Computed values

SCAN gives rhombohedral TiZrCN (R3m, no. 160) an atomic volume of 11.2 Å³ per atom.